Computed values

SrMg2Pd2 (I4/mmm, #139) was studied in DFT-r2SCAN, where its average volume per atom equals 22.4 Å³ per atom.

Sc3Ni2Ge4 (C2/m, #12) was studied in DFT-r2SCAN, where its average volume per atom equals 16.5 Å³ per atom.

RaSr5Te6 (C2/m, #12) was studied in r2SCAN+rVV10, where its average volume per atom equals 38.7 Å³ per atom.

SrRh4Ge6 (I-42m, #121) was studied in DFT-r2SCAN, where its average volume per atom equals 17.9 Å³ per atom.

HfNbMn2 (P4/mmm, #123) was studied in DFT-r2SCAN, where its average volume per atom equals 17.0 Å³ per atom.

Rb5AsS4Cl2 (Amm2) was studied in r2SCAN+rVV10, where its average volume per atom equals 34.0 Å³ per atom.

UCu2Ge2 (I4/mmm, #139) was studied in DFT-r2SCAN, where its average volume per atom equals 17.1 Å³ per atom.

Within DFT-r2SCAN, ordered Hf0.5Zr0.5Co2B2 (P4/mmm, #123) is found to have an average volume per atom of 10.1 Å³ per atom.